- RbCa$_{2}$TaO$_{5}$ (Immm): SevenNet-l3i5 (machine-learned potential) lowest Γ-point phonon frequency excluding acoustic modes (imaginary reported as negative) 89.28 cm⁻¹
- Mg2ScSn (P4/mmm), at 2 GPa: PET-OMAD-S (machine-learned potential) lowest Γ-point phonon frequency excluding acoustic modes (imaginary reported as negative) 151.6 cm⁻¹
- cubic CeO$_{2}$, +2% biaxial strain in the (001) plane: DFT-PBEsol lowest Γ-point phonon frequency excluding acoustic modes (imaginary reported as negative) 255.3 cm⁻¹
- BaCaAgBi (F$\bar{4}$3m): DFT-r2SCAN lowest Γ-point phonon frequency excluding acoustic modes (imaginary reported as negative) 53.94 cm⁻¹
- RuAl$_{5}$ (P$\bar{3}$m1): DFT-PBEsol lowest Γ-point phonon frequency excluding acoustic modes (imaginary reported as negative) 74.96 cm⁻¹, e-ph resistivity at room temperature (I ∥ ab) 5.885 μΩ cm, phonon-limited electrical resistivity ρ$_{c}$ at room temperature 6.403 μΩ cm, electron-phonon coupling parameter 0.436, electronic mean free path ℓ at room temperature 14.87 nm
- rock-salt CaO (Fm-3m), +1.6% uniaxial strain along [110], other dimensions held: DFT-PBEsol lowest Γ-point phonon frequency excluding acoustic modes (imaginary reported as negative) 256.8 cm⁻¹, direction-averaged optical dielectric constant 3.846, long-wavelength index of refraction (isotropic average) 1.961; vs measured: unstrained CaO (Fm-3m): refractive index = 1.837 (single crystal, at 589 nm, 298 K); unstrained CaO (NaCl type, Fm-3m): electronic permittivity = 3.28
- Zr$_{2}$In (P6$_{3}$/mmc): GAM lowest Γ-point phonon frequency excluding acoustic modes (imaginary reported as negative) 59.48 cm⁻¹
- ZrPtCoZn (I$\bar{4}$m2): DFT-PBEsol lowest Γ-point phonon frequency excluding acoustic modes (imaginary reported as negative) 139.2 cm⁻¹